{"formula": "AlB2-type NbB2", "sg": "P6/mmm", "case": "dilute In solute", "xc": "r2SCAN meta-GGA", "solution energy of In [eV]": 4.02, "heat of solution of indium at its solubility limit [eV]": 4.02, "ΔV_rel(In) [Å³]": 4.3}
{"formula": "Ta3W intermetallic", "sg": "Immm, no. 71", "case": "dilute In impurity", "xc": "r2SCAN meta-GGA", "solution energy of In [eV]": 0.50, "heat of solution of indium at its solubility limit [eV]": 0.52, "ΔV_rel(In) [Å³]": 4.9}